Computed values

* CdAl4Sb4S in R3m: HSE06 electron effective mass 0.17 electron masses
* Fe2ZnSi in P4/mmm, ε_[001] = +1.5%, uniaxial: LDA orbital moment of the most magnetic element 0.040 μB
* HfGa12 in Fm-3m: PBEsol (remark: doubtful: two programs disagree under PBEsol) volume 22 Å³ per atom
* Zr3Ti3Sn2Si in P-62m: HISS+SOC volume 20 Å³ per atom